DFT results

1. Zn$_{6}$AgCu$_{5}$ [Cmmm]: r2SCAN computed band gap 0.00 eV
2. C$_{4}$H$_{6}$O$_{2}$N$_{2}$ [Pc]: HSE06 computed band gap 6.48 eV
3. SrGaNbO5 [C2/c]: HSE06 computed band gap 4.56 eV
4. ScLa$_{3}$K$_{4}$Te$_{8}$ [R$\bar{3}$m]: r2SCAN+rVV10 computed band gap 1.59 eV
5. AlInMgO$_{4}$ [P4$_{1}$22]: HSE06 computed band gap 4.46 eV
6. PtCo$_{2}$ [C2/m]: HSE06 computed band gap 0.00 eV
7. Pb5Zr3Ti2O15 [Cmm2]: GW (G0W0@r2SCAN) computed band gap 3.69 eV
8. Be$_{3}$YAs$_{3}$ [R$\bar{3}$]: HSE06 computed band gap 0.73 eV
9. ZrSeCl [Pmmn]: HSE06 computed band gap 0.00 eV
10. AuSeBr [Pnma]: r2SCAN+rVV10 computed band gap 0.80 eV
11. ZrLi$_{2}$K$_{2}$S$_{4}$ [C2/m]: HSE06 computed band gap 2.22 eV
12. ordered BiSI$_{0.5}$Cl$_{0.5}$ [Pmm2]: HSE06 computed band gap 1.82 eV
13. RhCoAs$_{2}$ [P2$_{1}$/m]: HSE06 computed band gap 0.00 eV
14. Zr$_{2}$Hf$_{3}$CaN$_{6}$ [C2/m]: HSE06 computed band gap 0.00 eV
15. C$_{12}$H$_{12}$CrO$_{6}$ [R3]: HSE06 computed band gap 4.40 eV
16. Dy$_{2}$CeTl$_{3}$S$_{6}$ [C2/m]: r2SCAN+rVV10 (remark: 4f levels left out) computed band gap 0.90 eV
17. germanium [I4/mmm]: r2SCAN computed band gap 0.00 eV
18. AgTeCl$_{6}$ [C2/m]: r2SCAN+rVV10 computed band gap 0.00 eV
19. C$_{20}$H$_{12}$B$_{2}$Br$_{2}$ [P2$_{1}$/c]: HSE06 computed band gap 2.59 eV
20. LaY5Mg4 [P4/mmm]: r2SCAN computed band gap 0.00 eV
21. RuCs$_{3}$OF$_{5}$ [I4mm]: HSE06 computed band gap 3.28 eV
22. NiSrS$_{2}$ [P4/nmm]: HSE06 computed band gap 0.27 eV
23. CsCuIrBr6 [C2]: HSE06 computed band gap 1.41 eV
24. Ba$_{5}$GeO$_{4}$Br$_{6}$ [C2/c]: r2SCAN+rVV10 computed band gap 4.95 eV